| Crystal | System | Functional | Remark | E_TS relative to the separated reactants [eV] | Activation energy from the adsorbed state [eV] | E_TS(inhibited) − E_TS(uninhibited), each at its best site [eV] |
|---|---|---|---|---|---|---|
| a-SiO2 slab with 4.1 surface OH per nm² | reaction O-H* + Ru(C6H6)(chd) → O-Ru(C6H6)(chd·H)* (Ru(C6H6)(chd) = (benzene)(1,3-cyclohexadiene)ruthenium) at a full inhibitor layer of bis(dimethylamino)dimethylsilane (bound by SiMe2(NMe2)2 + H* → SiC4H12N* + C2H7N; 2.1 per nm²), less one molecule per cell,, 1.45 nm² cell | HSE06-D3(BJ)//r2SCAN+rVV10 | not checked against measurements; from a constrained structure, not a true saddle; one patch of a glass that a learned potential made; the reference layer relaxed to a lower form; the slab has a lower form | 1.20 | 2.11 | 1.53 |